First-principles data

Task: estimate the HSE06 hybrid DFT result for intermetallic NbW2Mo9 in Immm, #71 (+0.75% (010) biaxial strain).
Answer: density of states within about 0.4 eV of the Fermi level 0.431 states/eV per atom, energy relative to the unstrained cell 2.660 meV/atom and mean in-plane stress, positive in tension 3.472 GPa

Q: What does GW (G₀W₀@r2SCAN) give for ordered In0.2Al0.8Sb in I-4, #82?
A: The calculated smallest direct gap is 2.045 eV.

Task: estimate the WC result for TiTa2Nb3N6 in P3m1 (remark: doubtful: it includes the strain energy of another functional's geometry).
Answer: formation energy -1.61 eV per atom

Q: What does PBEsol0 give for Ti2HfSiO8 in Cmm2, #35 (external pressure of 1.5 GPa)?
A: The calculated smallest direct gap is 4.119 eV.